NbSiSb (space group P4/nmm), (100) surface, 5.4 Å film by LDA (remark: doubtful: it includes the strain energy of another functional's geometry) → surface energy 1.99 J/m2
YbPb3 (space group Pm-3m), (111) surface, 8.3 Å film by PBEsol → surface energy 0.57 J/m2
TaSnSe₂ (space group P6̄m2), (112̄0) surface plane, 10.2 Å film by r2SCAN-L (remark: doubtful: it includes the strain energy of another functional's geometry) → surface energy 0.77 J/m2
PtPd₄Ni₄ (space group I4/mmm), (110) surface plane, 11.3 Å film by PBEsol → surface energy 1.97 J/m2